First-principles data

BaPd5Sb2 (space group Immm) by DFT-r2SCAN → first-neighbor distance r(Pd–Sb) 2.57 angstrom, first-neighbor distance r(Ba–Pd) 3.47 angstrom
La5O4(TeO3)2I3 (space group C2/m) by DFT-r2SCAN → first-neighbor distance r(Te–O) 1.85 angstrom, first-neighbor distance r(La–O) 2.34 angstrom, first-neighbor distance r(La–I) 3.44 angstrom
CeRePO (space group P4/nmm) by DFT-r2SCAN → first-neighbor distance r(Ce–O) 2.33 angstrom, first-neighbor distance r(Re–P) 2.38 angstrom
Co(SO4)2 (space group P1) by r2SCAN+U → first-neighbor distance r(S–O) 1.42 angstrom, first-neighbor distance r(Co–O) 1.86 angstrom
CsKB8O12F2 (space group P321) by DFT-r2SCAN → first-neighbor distance r(B–O) 1.34 angstrom, first-neighbor distance r(B–F) 1.43 angstrom, first-neighbor distance r(K–O) 2.93 angstrom, first-neighbor distance r(Cs–O) 3.38 angstrom
AgCmS2 (space group P21/c) by DFT-r2SCAN → first-neighbor distance r(Ag–S) 2.43 angstrom, Cm–S nearest-neighbor distance 2.83 angstrom
FrK2CoO2 (space group I4/mmm) by DFT-r2SCAN → first-neighbor distance r(Co–O) 1.74 angstrom, first-neighbor distance r(K–O) 2.73 angstrom, first-neighbor distance r(Fr–O) 3.24 angstrom
BiNb6Te8 (space group P-3) by DFT-r2SCAN → first-neighbor distance r(Nb–Te) 2.78 angstrom, first-neighbor distance r(Bi–Te) 3.45 angstrom
Ca2ZrMoO6 (space group P-1) by r2SCAN+U → first-neighbor distance r(Mo–O) 2.00 angstrom, first-neighbor distance r(Zr–O) 2.07 angstrom, first-neighbor distance r(Ca–O) 2.34 angstrom
SrCuThSe4 (space group P21/m) by r2SCAN+rVV10 → first-neighbor distance r(Cu–Se) 2.36 angstrom, first-neighbor distance r(Th–Se) 2.89 angstrom, first-neighbor distance r(Sr–Se) 3.06 angstrom
C15H15F3N2O2S (space group P-1) by r2SCAN+rVV10 → first-neighbor distance r(C–S) 1.69 angstrom
K3TaPo4 (space group I-43m) by r2SCAN+rVV10 → first-neighbor distance r(Ta–Po) 2.71 angstrom, first-neighbor distance r(K–Po) 3.52 angstrom